DFT results

Sc6In2GaN9 (space group P-31m), neutral nitrogen vacancy (site 1 of 3), 36-atom supercell; PBEsol (remark: doubtful); net μ_spin per cell 0.004 Bohr magnetons; maximum atom-resolved spin moment 0.001 Bohr magnetons